DFT results

We ran SCAN on Ga2HfScTa2 [Imma, orthorhombic] (remark: doubtful: it includes the strain energy of another functional's geometry) and found that its excess enthalpy over a mechanical mixture of P4/nmm ScTaGa and P4/nmm HfTaGa is 19.72 meV atom⁻¹.